First-principles data

| Crystal | Space group | System | Theory | Remark | Result |
|---|---|---|---|---|---|
| rhombohedral NiRuTa₂Si₂ | No. 160 | (112̄0)-oriented surface, 10.2 Å film | HSE06 | - | IP 4.37 eV |
| tetragonal Bi₅GaBa₂ | No. 107 | V_Ba×, 32-atom cell | PBEsol | - | average outward displacement of the defect's nearest neighbors -0.196 angstrom; maximum displacement of a host atom from its unrelaxed position 0.498 angstrom |
| orthorhombic Zn₂HgTe₃ | No. 44 | - | r2SCAN | - | harmonic mean of the directional hole effective masses 0.169 m₀ |
| tetragonal Au₉MnHf₂ | No. 123 | - | r2SCAN | - | cell parameter a 4.192 angstrom; c 12.33 angstrom; theoretical density 16.74 g/cm^3; avg. NN distance r_NN 2.919 angstrom; mean Hf–neighbor distance (12 nearest neighbors) 2.951 angstrom |
| tetragonal MnTiSb | No. 129 | - | WC | - | bulk modulus B 126 GPa |
| tetragonal PbCaBa | No. 129 | - | PBEsol | - | enthalpy of formation -0.62 eV atom⁻¹ |
| K4CdBi2 | R-3m | (11-20) surface, 6.1 Å film | HSE06 | - | surface energy γ 0.20 J/m2 |
| orthorhombic Mo₄Nb | No. 69 | (010)-oriented surface, 9.0 Å film | HSE06 | doubtful: it includes the strain energy of another functional's geometry | surface energy γ 3.09 J/m2 |
| tetragonal Zn₄Pt₂La | No. 136 | Pt_Zn×, 28-atom cell | PBEsol | - | D(E) averaged from about 0.4 eV below to about 0.4 eV above E_F 0.390 states/eV per atom |
| orthorhombic CuSbSe | No. 62 | V_Cu×, 24-atom cell | PBEsol | - | calculated occupied-unoccupied gap 0.000 eV |
| monoclinic ordered Hf₀.₅Zr₀.₅WC₂ | No. 12 | - | r2SCAN | - | cell parameter a 10.57 angstrom; b-axis length 3.176 angstrom; c 5.504 angstrom |
| rhombohedral NbCrCN | No. 160 | Cr_Nb×, 28-atom cell | r2SCAN | - | average outward displacement of the defect's nearest neighbors -0.052 angstrom; maximum displacement of a host atom from its unrelaxed position 0.066 angstrom |